Computed values

[r2SCAN shifted to the HSE06 gap] NpKCs₂F₆ (space group R3̄m, no. 166): refractive index n (λ → ∞) = 1.50, electronic part of the relative permittivity (εel) = 2.26, real refractive index (589 nm) = 1.52, double refraction at long wavelengths = 0.019, birefringence at 589 nm = 0.023, direct-transition absorption onset at α = 1 × 10⁴ cm⁻¹ = 4.05 eV
[r2SCAN+rVV10 shifted to the HSE06 gap] AgLuP₂S₆ (space group P3̄1c, no. 163): refractive index n (λ → ∞) = 2.43, electronic part of the relative permittivity (εel) = 5.89, real refractive index (589 nm) = 2.55, double refraction at long wavelengths = 0.231, birefringence at 589 nm = 0.272, constringence = 15
[r2SCAN shifted to the HSE06 gap] SnTl₃K₃O₈ (space group R3̄m, no. 166): refractive index n (λ → ∞) = 1.99, electronic part of the relative permittivity (εel) = 3.96, real refractive index (589 nm) = 2.08, double refraction at long wavelengths = 0.144, birefringence at 589 nm = 0.168, direct-transition absorption onset at α = 1 × 10⁴ cm⁻¹ = 3.05 eV
[r2SCAN+rVV10 shifted to the HSE06 gap] Li₂MgSe₂O₆ (space group P3̄, no. 147): refractive index n (λ → ∞) = 1.74, electronic part of the relative permittivity (εel) = 3.02, real refractive index (589 nm) = 1.76, double refraction at long wavelengths = 0.128, birefringence at 589 nm = 0.137, constringence = 43
[r2SCAN+rVV10 shifted to the HSE06 gap] FrKBr2 (space group R-3m): refractive index n (λ → ∞) = 1.65, electronic part of the relative permittivity (εel) = 2.71, real refractive index (589 nm) = 1.67, double refraction at long wavelengths = 0.008, birefringence at 589 nm = 0.009, constringence = 37
[r2SCAN+rVV10 shifted to the HSE06 gap] AlTe (aluminium monotelluride) (space group R3̄m, no. 166): refractive index n (λ → ∞) = 2.73, electronic part of the relative permittivity (εel) = 7.47, real refractive index (589 nm) = 3.03, double refraction at long wavelengths = 0.142, birefringence at 589 nm = 0.111, direct-transition absorption onset at α = 1 × 10⁴ cm⁻¹ = 2.63 eV
[r2SCAN+rVV10 shifted to the HSE06 gap] TiLi₂Rb₂Se₄ (space group P4₂/mcm, no. 132): refractive index n (λ → ∞) = 2.12, electronic part of the relative permittivity (εel) = 4.49, real refractive index (589 nm) = 2.25, double refraction at long wavelengths = 0.005, birefringence at 589 nm = 0.009, direct-transition absorption onset at α = 1 × 10⁴ cm⁻¹ = 3.16 eV
[r2SCAN+rVV10 shifted to the HSE06 gap] Tl₃At₂Br (space group Immm, no. 71): refractive index n (λ → ∞) = 2.50, electronic part of the relative permittivity (εel) = 6.24, real refractive index (589 nm) = 2.78, double refraction at long wavelengths = 0.012, birefringence at 589 nm = 0.041, direct-transition absorption onset at α = 1 × 10⁴ cm⁻¹ = 2.30 eV
[r2SCAN+U shifted to the HSE06 gap] CsMnPuF6 (space group P312): refractive index n (λ → ∞) = 1.43, electronic part of the relative permittivity (εel) = 2.04, real refractive index (589 nm) = 1.44, double refraction at long wavelengths = 0.025, birefringence at 589 nm = 0.026, constringence = 74
[r2SCAN shifted to the HSE06 gap] LaTa7O19 (space group P-6c2): refractive index n (λ → ∞) = 2.16, electronic part of the relative permittivity (εel) = 4.67, real refractive index (589 nm) = 2.22, double refraction at long wavelengths = 0.066, birefringence at 589 nm = 0.076, constringence = 29
[r2SCAN+rVV10 shifted to the HSE06 gap] Na₂PbCl₆ (sodium hexachloroplumbate(IV)) (space group R3̄, no. 148): refractive index n (λ → ∞) = 1.86, electronic part of the relative permittivity (εel) = 3.44, real refractive index (589 nm) = 1.95, double refraction at long wavelengths = 0.001, birefringence at 589 nm = 0.022, constringence = 9.3
[r2SCAN shifted to the HSE06 gap] SnZnLa₂S₅ (space group Cmc2₁, no. 36): refractive index n (λ → ∞) = 2.90, electronic part of the relative permittivity (εel) = 8.41, real refractive index (589 nm) = 3.30, double refraction at long wavelengths = 0.024, birefringence at 589 nm = 0.127, direct-transition absorption onset at α = 1 × 10⁴ cm⁻¹ = 1.69 eV
[r2SCAN shifted to the HSE06 gap] BeLuKS₃ (space group Cmcm, no. 63): refractive index n (λ → ∞) = 2.12, electronic part of the relative permittivity (εel) = 4.50, real refractive index (589 nm) = 2.20, double refraction at long wavelengths = 0.107, birefringence at 589 nm = 0.129, constringence = 21
[r2SCAN+U shifted to the HSE06 gap] SnFeCaF₆ (space group P4₂nm, no. 102): refractive index n (λ → ∞) = 1.63, electronic part of the relative permittivity (εel) = 2.67, real refractive index (589 nm) = 1.67, double refraction at long wavelengths = 0.009, birefringence at 589 nm = 0.006, constringence = 26
[r2SCAN shifted to the HSE06 gap] BaP₂TeO₈ (space group C2/m, no. 12): refractive index n (λ → ∞) = 1.85, electronic part of the relative permittivity (εel) = 3.41, real refractive index (589 nm) = 1.89, double refraction at long wavelengths = 0.083, birefringence at 589 nm = 0.094, constringence = 24
[r2SCAN shifted to the HSE06 gap] ScYS₃ (space group Pnma, no. 62): refractive index n (λ → ∞) = 2.73, electronic part of the relative permittivity (εel) = 7.48, real refractive index (589 nm) = 3.01, double refraction at long wavelengths = 0.067, birefringence at 589 nm = 0.087, direct-transition absorption onset at α = 1 × 10⁴ cm⁻¹ = 2.29 eV